Be7SiN6 in Cm | r2SCAN | formation energy per atom -1.23 eV per atom
Ba3Ti3O6(BO3)2 in P-62m | r2SCAN | formation energy per atom -3.21 eV per atom
orthorhombic VMgLiO4 in Imma | r2SCAN | formation energy per atom -2.73 eV per atom
orthorhombic Al2LuLaO6 in Pmc2_1 | r2SCAN | formation energy per atom -3.57 eV per atom